Calculated properties

cubic Na₃La(O₂)₃ [P2₁3] / r²SCAN / net magnetic moment μ 0.00 μB per atom
tetragonal Tl₆W₂TeO₁₈ [P4₂/mnm] / r2SCAN+rVV10 / net magnetic moment μ 0.00 μB per atom
monoclinic Li₂CdSiSe₄ [P2₁] / r2SCAN+rVV10 / net magnetic moment μ 0.00 μB per atom
trigonal NaNb₂₄C₁₂O₈ [P3̄m1] / r²SCAN / net magnetic moment μ 0.00 μB per atom
UV2O8 [Pnma] / r²SCAN / net magnetic moment μ 0.00 μB per atom
orthorhombic GeSe (germanium selenide) [Ama2] / r2SCAN+D4 / net magnetic moment μ 0.00 μB per atom
trigonal In₂Al₂Si₁₁C₁₁O₆ [P3m1] / r2SCAN+rVV10 / net magnetic moment μ 0.00 μB per atom
monoclinic CoGaAl₂O₆ [Pc] / r²SCAN / net magnetic moment μ 0.00 μB per atom
trigonal Ca₃Al₂₂N₂₄ [P3̄m1] / r²SCAN / net magnetic moment μ 0.00 μB per atom
monoclinic Zn₂₄S₂₃ [Pm] / LDA / net magnetic moment μ 0.00 μB per atom
rhombohedral Fe₈TiO₁₄ [R3] / r2SCAN+U / net magnetic moment μ 0.29 μB per atom
cubic Y₃Bi₅O₁₂ [I2₁3] / r2SCAN+U / net magnetic moment μ 0.00 μB per atom
hexagonal Mg₂Cr₃N₅ [P6₃/mmc] / r²SCAN / net magnetic moment μ 0.00 μB per atom
tetragonal ZnIn₂Te₄ (zinc indium telluride) [I4̄] / PBEsol / net magnetic moment μ 0.00 μB per atom
orthorhombic TaNi₂Ru [Ama2] / r²SCAN / net magnetic moment μ 0.00 μB per atom
cubic Sc₃AsSe₃ [Pm3̄m] / r2SCAN+rVV10 / net magnetic moment μ 0.00 μB per atom
triclinic Ag₈In₈SbTe₇S₇At [P1] / HSEsol / net magnetic moment μ 0.00 μB per atom
trigonal Ga₂Al₇As₉ [P31m] / r2SCAN+rVV10 / net magnetic moment μ 0.00 μB per atom
tetragonal Ba₅Sc₂NbO₉Br₂ [P4mm] / r2SCAN+rVV10 (remark: the magnetic order is undecided) / net magnetic moment μ 0.04 μB per atom
Pd8CuAg5Hg2 [C2/m] / r2SCAN-L / net magnetic moment μ 0.00 μB per atom
WPt2 [Immm] / r²SCAN / net magnetic moment μ 0.00 μB per atom
Ba2BeSb2 [Ibam] / r2SCAN+rVV10 / net magnetic moment μ 0.00 μB per atom
triclinic Ba₃In₆Al₆Si₆O₃₂F₂ [P1̄] / r²SCAN / net magnetic moment μ 0.00 μB per atom
monoclinic BaMn₁₅S₁₆ [Cm] / r²SCAN / net magnetic moment μ 0.16 μB per atom